DFT results

tetragonal BeCaO2 [I-42d] was studied in DD-r2SCANH, where its calculated band gap Eg equals 8.15 eV.
Within optPBE-vdW, a freestanding sheet of MoS4Sn (remark: doubtful: the gap is so narrow that the bands may be crossed or inverted) is found to have a calculated band gap Eg of 0.07 eV.
rhombohedral GeSeSnTe [R3m] was studied in DFT-HSE06, where its calculated band gap Eg equals 0.36 eV.
ZrSe [P63/mmc] was studied in HSE03, where its calculated band gap Eg equals 0.00 eV.
Within DFT-HSE06, orthorhombic Cu2NbTa3W2 [Pmm2] is found to have a calculated band gap Eg of 0.00 eV.
Within r2SCAN-L, tetragonal CaNiO2 [P4/mmm] (pressure: 4 GPa) is found to have a calculated band gap Eg of 0.00 eV.
Within DFT-HSE06, hexagonal iron(II) sulfide (FeS) [P6_3/mmc] (remark: doubtful: a missing or small moment may come from starting with too little spin, or none) is found to have a calculated band gap Eg of 1.06 eV. As measured, FeS (P-62c) has a band gap of 0.1 eV (p-type).
trigonal HfSe2Te2Zr [P-3m1] (under biaxial strain of -0.5% in the (0001) plane) was studied in r2SCAN+D3(BJ), where its calculated band gap Eg equals 0.00 eV.
monoclinic AgAuK2P2Rb2 [Pm] was studied in DFT-HSE06, where its calculated band gap Eg equals 1.71 eV.
Within GW (G0W0 from r2SCAN), a freestanding sheet of Ge2SeTe (uniaxial strain εxx = -1.5%, x ∥ shortest lattice vector) is found to have a calculated band gap Eg of 0.95 eV.
Within DFT (LDA), triclinic AuBrI3In [P1] (lattice fixed to that of AuGaBrI3) is found to have a calculated band gap Eg of 1.33 eV.
Within DFT-PBEsol, triclinic Cu2SSe3SnZn [P1] is found to have a calculated band gap Eg of 0.00 eV. Measurements on Cu2ZnSn(S0.25Se0.75)4 (alloy, kesterite, I-4) find an optical gap of 1.1 eV (film, solar cell absorber, S/(S+Se) ratio by EDS, external quantum efficiency).
monoclinic Br2COS [P2_1/c] (lattice fixed to that of CCl2OS) was studied in rVV10, where its calculated band gap Eg equals 2.15 eV.
C8H5BrN4 [P-1] (at 3 GPa) was studied in vdW-DF3-opt2, where its calculated band gap Eg equals 2.28 eV.
trigonal C3N3Ti4V2 [P3m1] was studied in PBEsol+SOC, where its calculated band gap Eg equals 0.00 eV.
rhombohedral AgBiIn2 [R3m] was studied in r2SCAN+D4, where its calculated band gap Eg equals 0.00 eV.
tetragonal LuN2Zr [P4/mmm] was studied in rMS-RPBEl, where its calculated band gap Eg equals 0.00 eV.
triclinic C18H18Br2N2O2 [P-1] (pressure: 2 GPa) was studied in sX-LDA, where its calculated band gap Eg equals 3.81 eV.
Within GW (G0W0 from HSE06), hexagonal AsBaCaH [P6_3mc] (lattice fixed to that of BaCaPH) is found to have a calculated band gap Eg of 2.87 eV.
Within DFT-HSE06, trigonal Pd3Pt2Si4 [P3m1] (pressure: 2.5 GPa) is found to have a calculated band gap Eg of 0.00 eV.
Within DFT-HSE06, tetragonal CdGeS4Tl2 [I-42m] is found to have a calculated band gap Eg of 1.59 eV.
monoclinic Ba2InSn [Cm] (-1.5% uniaxial deformation along [100]) was studied in HLE17, where its calculated band gap Eg equals 0.00 eV.
Within OFR2, orthorhombic CV2W [Cmcm] is found to have a calculated band gap Eg of 0.00 eV.
Within vdW-DF-cx, Hf4MoSe8Te2 [P3m1] is found to have a calculated band gap Eg of 0.00 eV.